We ran WC on an In_Cd center (site 2 of 2) in ordered Cd0.5Zn0.5O (P2) (1/6 substitution) (remark: doubtful: it includes the strain energy of another functional's geometry) and found that its ΔE_sub is -0.87 eV. We ran AM05 on a Hg_In center (site 2 of 2) in Mg12PtIn3 (P4/mmm) (1/6 substitution) (remark: doubtful: it includes the strain energy of another functional's geometry) and found that its ΔE_sub is -0.44 eV. When a Cd_Au center in Au2Cu13 (P-1) (1/4 substitution) is calculated with r2SCAN+SOC (remark: doubtful: it includes the strain energy of another functional's geometry), the ΔE_sub is 0.41 eV. We ran PET-MAD-S 1.6 (machine-learned potential) on a Pb_Al center (next to 4 P) in Al4NP3 (Amm2) (1/24 substitution) and found that its ΔE_sub is 2.82 eV. We ran MS1 on Pb substituting for In in YSc3In2N6 (P-3m1) (1 in 8) (remark: doubtful: it includes the strain energy of another functional's geometry) and found that its ΔE_sub is 2.82 eV. When a La_Y center in YCu2BiO2Se2 (P4mm) (1/4 substitution) is calculated with DFT-LDA (remark: doubtful: it includes the strain energy of another functional's geometry), the ΔE_sub is 0.15 eV. We ran r2SCAN+rVV10+SOC on a Mo_Bi center in BaBi2O6 (Fddd) (1/8 substitution) (remark: doubtful: it includes the strain energy of another functional's geometry) and found that its ΔE_sub is -4.86 eV. When a Sn_Ga center in Sc2Ru4GaAl (P4/mmm) (1/4 substitution) is calculated with r2SCAN meta-GGA, the ΔE_sub is -0.05 eV. When Ca substituting for Mg (site 1 of 2) in Mg3WPt12 (P4/mmm) (1 in 6) is calculated with HSE06 hybrid DFT, the ΔE_sub is 0.28 eV. We ran GGA-PBEsol on a C_N center (next to 2 Ga, 3 Sc and 1 Y) in Y3Sc2GaN6 (Cm) (1/18 substitution) and found that its ΔE_sub is 3.20 eV. When Mg substituting for Ti (site 2 of 2) in Ti4TaV3C4 (R3m) (1 in 8) is calculated with HSE06 hybrid DFT, the ΔE_sub is 1.93 eV. When a Ru_Cd center in ilmenite CdSnO3 (R-3) (1/8 substitution) is calculated with r2SCAN meta-GGA, the ΔE_sub is 2.98 eV. When a Cd_In center in Rh7In (Fm-3m) (1/4 substitution) is calculated with GGA-PBEsol, the ΔE_sub is 0.87 eV. When a Mn_Si center in A15 Mo3Si (1/8 substitution) is calculated with HSE06 hybrid DFT (remark: doubtful), the ΔE_sub is 1.84 eV. When a P_O center (2-fold site) in RbIO3 (Pmn2_1) (1/24 substitution) is calculated with HSE06 hybrid DFT, the ΔE_sub is 4.50 eV. We ran DFT-LDA on a Ta_Co center in C15 TiCo2 (Fd-3m) (1/16 substitution) (remark: doubtful: it includes the strain energy of another functional's geometry) and found that its ΔE_sub is 0.78 eV.